First-principles data

When YTiPt₆ [P4/mmm] is calculated with MACE-MPA-0 (machine-learned potential), the ΔHf is -0.95 eV/atom. We ran RPA@r2SCAN on HfTa₂C [Cmmm] (Cmmm-ordered, unlike-pair fraction 44%) and found that its ΔHf is -0.32 eV/atom. When PbCoC₂O₆ [R3̄m] is calculated with GGA-PBEsol, the ΔHf is -1.23 eV/atom. We ran r2SCAN+D3(BJ) on Li3LaAs2 [P-3m1] and found that its ΔHf is -1.21 eV/atom. We ran GGA-PBEsol on Ag₉InSn₂ [P6̄m2] and found that its ΔHf is 0.06 eV/atom. We ran optB86b-vdW on MnNi5Ga4 [P4/mmm] (remark: doubtful: it includes the strain energy of another functional's geometry) and found that its ΔHf is -0.31 eV/atom. We ran HSE on Ag₈Al₃Ga₃ [Pm] (Pm-ordered, unlike-pair fraction 58%) (remark: doubtful: it includes the strain energy of another functional's geometry) and found that its ΔHf is -0.01 eV/atom. We ran GGA-PBEsol on Hg₂Be₃Se₃Te₂ [Cm] and found that its ΔHf is -0.36 eV/atom. When ScO2 [P42/mnm] is calculated with vdW-DF2, the ΔHf is -2.97 eV/atom. We ran r²SCAN on NbW₃Se₈ [Pmm2] (remark: doubtful: it includes the strain energy of another functional's geometry) and found that its ΔHf is -0.70 eV/atom. When SrBi₂TiO₆ [R3] is calculated with SCAN, the ΔHf is -2.26 eV/atom. We ran PET-OMat-S (machine-learned potential) on CrAs₂ (chromium diarsenide) [C2/m] and found that its ΔHf is -0.12 eV/atom. When Ga₄NPAs₂ [I4̄2m] is calculated with SOGGA11, the ΔHf is -0.12 eV/atom. We ran r2SCAN+rVV10 on Au₅Al₃ [Cmmm] (remark: doubtful: it includes the strain energy of another functional's geometry) and found that its ΔHf is -0.24 eV/atom. When SiF2O3S2 [P3121] is calculated with HSE06+D3(BJ) (remark: doubtful: it includes the strain energy of another functional's geometry), the ΔHf is -1.44 eV/atom. When Ag₇Tl [Fm3̄m] is calculated with r²SCAN, the ΔHf is 0.05 eV/atom. We ran GGA-PBEsol on CaAl2O4 [P21/m] and found that its ΔHf is -3.17 eV/atom. In the lab, CaAl2O4 (P21/c) shows a formation enthalpy of -2327 kJ/mol, or -3.445 eV/atom (298 K). We ran HSE on InYZn [P-62m] (remark: doubtful: it includes the strain energy of another functional's geometry) and found that its ΔHf is -0.53 eV/atom. When WHf₃O₈ [Immm] is calculated with GGA-PBEsol, the ΔHf is -3.09 eV/atom. When Ti₃WCu₂ [P4/mmm] is calculated with HSE (remark: doubtful: it includes the strain energy of another functional's geometry), the ΔHf is 0.03 eV/atom. When Ga5Al2As3Sb4 [R3m] is calculated with DFT-LDA, the ΔHf is -0.23 eV/atom. When Al₃SbAs₂ [P3̄m1] is calculated with GGA-PBEsol, the ΔHf is -0.16 eV/atom. When IrNiAg3Pt2 [Cm] is calculated with GGA-PBEsol, the ΔHf is 0.22 eV/atom. We ran PET-MAD-S 1.6+D3(BJ) (machine-learned potential) on CFN [Pmmn] (remark: doubtful: it relaxed to a cell whose proportions differ from the given one's by over 8%) and found that its ΔHf is -0.15 eV/atom.